Task: estimate the DFT (r2SCAN) result for Na replacing In (Na_In) in indium(III) nitride (remark: the spin is unsure; this charge state isn't settled).
Answer: local moment on the Na atom (charge 0, in its PAW sphere) 0.01 μB and local moment on the Na atom (charge -1, in its PAW sphere) 0.00 μB